[HSE06] bixbyite indium sesquioxide (Ia-3), vacancy–Sn complex (VIn–SnIn), on the In site with 6 O neighbours at a mean 2.18 Å and the In site with 6 O neighbours at a mean 2.19 Å, net spin 2 μB at charge +2 and 1 μB at charge +1 (remark: the carrier changes its orbital on the way; the host also self-traps holes; from an extrapolated curve; such barriers missed their lab check, and real ones can be far lower): classical capture barrier from the configuration-coordinate curves (hole capture at charge +1) = 0.03 eV
[r2SCAN] m-zirconium oxide, Cu at the Zr position (CuZr), net spin 1 μB at charge 0 and 0 μB at charge -1 (remark: the spin is unsure; the host also self-traps holes; from an extrapolated curve; such barriers missed their lab check, and real ones can be far lower): classical capture barrier from the configuration-coordinate curves (hole capture at charge -1) = 0.08 eV, Marcus capture barrier (hole capture at charge -1) = 0.11 eV
[HISS] zinc-blende CdTe (F-43m), Ge on Cd's site, net spin 1 μB at charge +1 and 0 μB at charge 0 (remark: from an extrapolated curve; such barriers missed their lab check, and real ones can be far lower): classical capture barrier from the configuration-coordinate curves (electron capture at charge +1) = 0.30 eV
[r2SCAN] monoclinic gallia, H–C complex (Hᵢ–C_O), on the O site with 3 Ga neighbours at a mean 1.91 Å, net spin 0 μB at charge +1 and 1 μB at charge 0, in a metastable form at charge +1 (remark: a lower electronic state was found; one charge is never the lowest (negative U); one vibration describes it poorly; the host also self-traps holes; such barriers missed their lab check, and real ones can be far lower): classical capture barrier from the configuration-coordinate curves (hole capture at charge 0) = 0.10 eV
[r2SCAN] hexagonal La2O3 (P-3m1), Cr on La's site, net spin 4 μB at charge -1 and 5 μB at charge -2, in a metastable form at charge -1 (remark: one charge is never the lowest (negative U); the spin is unsure; such barriers missed their lab check, and real ones can be far lower): classical capture barrier from the configuration-coordinate curves (electron capture at charge -1) = 0.00 eV, Marcus capture barrier (electron capture at charge -1) = 0.01 eV
[DD-r2SCAN] monoclinic hafnium dioxide, vacancy–Y complex (VO–YHf), on the O site with 3 Hf neighbours at a mean 2.08 Å, net spin 1 μB at charge 0 and 0 μB at charge -1 (remark: such barriers missed their lab check, and real ones can be far lower): classical capture barrier from the configuration-coordinate curves (electron capture at charge 0) = 0.11 eV, Marcus capture barrier (electron capture at charge 0) = 0.09 eV
[HISS] sinoite (disilicon dinitride oxide), F at the O position (FO), net spin 0 μB at charge +1 and 1 μB at charge 0 (remark: one charge is never the lowest (negative U); one vibration describes it poorly; such barriers missed their lab check, and real ones can be far lower): classical capture barrier from the configuration-coordinate curves (hole capture at charge 0) = 1.36 eV
[DD-r2SCAN] wurtzite GaN (P63mc), Li on Ga's site next to O on N's site, net spin 1 μB at charge 0 and 0 μB at charge -1 (remark: such barriers missed their lab check, and real ones can be far lower): classical capture barrier from the configuration-coordinate curves (electron capture at charge 0) = 0.98 eV
[r2SCAN] rutile titania, Cr at the Ti position (CrTi), net spin 2 μB at charge 0 and 3 μB at charge -1 (remark: depends on the cell's size; such barriers missed their lab check, and real ones can be far lower): classical capture barrier from the configuration-coordinate curves (electron capture at charge 0) = 0.14 eV, Marcus capture barrier (electron capture at charge 0) = 0.18 eV
[DD-r2SCAN] wurtzite aluminium nitride, vacancy–Si complex (VAl–SiAl), net spin 1 μB at charge -1 and 0 μB at charge -2, in a metastable form at charge -1 (remark: from an extrapolated curve; such barriers missed their lab check, and real ones can be far lower): classical capture barrier from the configuration-coordinate curves (hole capture at charge -2) = 1.92 eV
[DD-r2SCAN] rhombohedral lanthanum aluminum oxide, Sb at the Al position (SbAl), net spin 0 μB at charge +2 and 1 μB at charge +1 (remark: one charge is never the lowest (negative U); from an extrapolated curve; such barriers missed their lab check, and real ones can be far lower): classical capture barrier from the configuration-coordinate curves (electron capture at charge +2) = 0.19 eV, Marcus capture barrier (electron capture at charge +2) = 0.18 eV, Marcus capture barrier (hole capture at charge +1) = 2.15 eV
[r2SCAN] fluorite calcium difluoride, La at the Ca position (LaCa), net spin 1 μB at charge 0 and 0 μB at charge -1, in a metastable form at charge -1 (remark: one charge would lose its carrier to a band; such barriers missed their lab check, and real ones can be far lower): classical capture barrier from the configuration-coordinate curves (electron capture at charge 0) = 0.42 eV